First-principles data

Q: What does DFT-HSE06 give for N on O's site in La3InO6 (space group Cmc21) (site 4a at 0 0.47 0.73) (remark: further charges may be stable)?
A: The (0/-1) defect level above the top of the valence band is 2.13 eV and the (0/-1) defect level below the bottom of the conduction band is 2.14 eV.

Q: What does r²SCAN+rVV10 with HSE06 band edges give for As_i in CaAl2Si2-type As2BaCd2 (space group P-3m1) (remark: further charges may be stable)?
A: The (0/-1) defect level above the top of the valence band is 0.56 eV and the (0/-1) defect level below the bottom of the conduction band is 0.42 eV.

Q: What does r²SCAN+rVV10 with HSE06 band edges give for Ti_Hf in 1T-hafnium(IV) sulfide (space group P-3m1)?
A: The (0/-1) defect level above the top of the valence band is 1.53 eV and the (0/-1) defect level below the bottom of the conduction band is 0.33 eV.

Q: What does r²SCAN with HSE06 band edges give for Ga_Hg in Ga4HgP4Se (space group R3m) (in the growth that favours it most)?
A: The defect formation enthalpy with the Fermi energy at midgap is 0.28 eV.